| Formula | Space group | Method | Electron effective mass [m_e] |
|---|---|---|---|
| Ca3AlAsO3 | P63/mmc, #194 | r²SCAN | 0.21 |